compound & system & functional & remark & energy referenced to the polar Pca21 film [meV per formula unit] \\
\hline
Pca2₁ Hf$_{0.5}$Zr$_{0.5}$O$_{2}$ with 6.25% Al on cation sites, compensated by vacancies on 1.56% of O sites & polar-phase (001) in-plane lattice, ε$_{∥}$ = -3%, this phase in its lowest-energy epitaxial orientation, single quasirandom Hf$_{15}$Zr$_{15}$Al$_{2}$O$_{63}$ supercell & DFT (LDA) & not checked against measurements & -58.1 \\
gallium-doped Hf$_{0.5}$Zr$_{0.5}$O$_{2}$, monoclinic P21/c polymorph, 6.25% cation-site substitution, 1.56% of O sites vacant as compensation & polar-phase (111) in-plane lattice, ε$_{∥}$ = +2%, this phase in its lowest-energy epitaxial orientation, single quasirandom Hf$_{15}$Zr$_{15}$Ga$_{2}$O$_{63}$ supercell & HSE06 on r²SCAN+rVV10 geometries & not checked against measurements & 5.8 \\
antipolar orthorhombic (Pbca) HfO2 with Mg on 3.12% of the cation sites and compensating vacancies on 1.56% of the O sites & clamped to the polar phase's (001) plane at +1% biaxial strain, in its own lowest orientation, one quasi-random Hf31MgO63 cell & DFT-PBEsol & not checked against measurements & -17.6 \\
polar orthorhombic (Pca21) HfO2 with Ti on 6.25% of the cation sites & clamped to the polar phase's (001) plane at -1% biaxial strain, in its own lowest orientation, one quasi-random Hf30Ti2O64 cell & DFT-PBEsol & not checked against measurements & 0.0 \\
polar Pca2₁ orthorhombic Hf$_{0.5}$Zr$_{0.5}$O$_{2}$ & polar-phase (001) in-plane lattice, ε$_{∥}$ = -3%, this phase in its lowest-energy epitaxial orientation, single quasirandom Hf$_{16}$Zr$_{16}$O$_{64}$ supercell & r²SCAN+rVV10 & not checked against measurements & -66.4 \\
antipolar Pbca-Hf$_{0.5}$Zr$_{0.5}$O$_{2}$ with 6.25% of the host cations replaced by gadolinium and 1.56% of the oxygen sites left vacant to compensate & polar-phase (111) in-plane lattice, ε$_{∥}$ = +3%, this phase in its lowest-energy epitaxial orientation, single quasirandom Hf$_{15}$Zr$_{15}$Gd$_{2}$O$_{63}$ supercell & DFT (LDA) & not checked against measurements & -13.0 \\
tetragonal (P42/nmc) Hf0.5Zr0.5O2 with Y on 6.25% of the cation sites and compensating vacancies on 1.56% of the O sites & clamped to the polar phase's (111) plane at +3% biaxial strain, in its own lowest orientation, one quasi-random Hf15Zr15Y2O63 cell & HSE06 on r²SCAN+rVV10 geometries & the same calculation in r2SCAN+rVV10 missed its lab check; the tetragonal cell is distorted, and is tetragonal only on average & -11.4 \\
barium-doped HfO$_{2}$, monoclinic P21/c polymorph, 3.12% cation-site substitution, 1.56% of O sites vacant as compensation & polar-phase (111) in-plane lattice, ε$_{∥}$ = -1%, this phase in its lowest-energy epitaxial orientation, single quasirandom Hf$_{31}$BaO$_{63}$ supercell & DFT (LDA) & not checked against measurements & 50.1 \\